DFT (r2SCAN) gives BaCaAu3 [Cmcm] an interband ε2 (3 eV) of 6.5 and an interband ε2 (5 eV) of 5.5.